compound & space group & theory & volume [Å3/atom] \\
\hline
BaSrSI2 & P1 & rVV10 & 39.6 \\